DFT results

Mg on Al's site next to Zn on Al's site in alpha-Al2O3 (R-3c) (in its lowest form at each charge) was studied in DFT-r2SCAN (remark: the supercell may bias an open shell's anisotropy; not checked against measurements), where its slope of the defect formation energy versus biaxial strain in the (001) plane (tensile positive) for charge state 0 equals -199 meV/%, its minimum ∂E_form/∂ε over orientations, uniaxial tension along [100] with lateral relaxation, charge state 0 equals -80 meV/% and its highest slope of formation energy vs. tensile strain among defect orientations, uniaxial stress along [100], charge 0 equals -60 meV/%.
The (Nb_Hf + La_Hf) complex in monoclinic HfO2 (ground-state structure at each charge state q) was studied in DFT-HSE06 (remark: the supercell may bias an open shell's anisotropy; not checked against measurements), where its dE_f/dε_∥ ((001) biaxial strain, tension positive, charge state +1, E_F = E_VBM) equals -127 meV/% and its strain sensitivity of the charged-state formation energy at the VBM, q = +1, uniaxial tensile stress along [100], signed per unit tensile strain equals 7 meV/%.